An O atom (bonded to 1 In, 1 Ga and 2 Zn at 1.92 to 2.11 Å) in low-density amorphous structure of InGaZnO4 at 5.24 grams per cubic centimetre (quenched sample no. 4, free of defects) was studied in HSE06 on r2SCAN geometries (remark: such values missed their lab check; a learned potential made the glass), where its ¹⁷O C_Q equals 1.56 MHz. The band of the rock of CH3 bonded to Si (mixed with the antisymmetric Si-C stretch of CH3 bonded to Si; the 2nd highest in wavenumber of 3 such; 2 modes per cell) at the reacting site after the step O-H* + SiMe3Cl → O-SiMe3* + HCl on amorphous SiO2 with 4.1 OH/nm² (cell area 1.5 nm²) was studied in r2SCAN+rVV10 (remark: such values missed their lab check in r2SCAN+rVV10; one small patch, and a learned potential made the glass; the product may have lower forms), where its harmonic band position averaged over modes with intensities as weights equals 763 1/cm and its harmonic freq. (deuterated, H → D) equals 619 1/cm.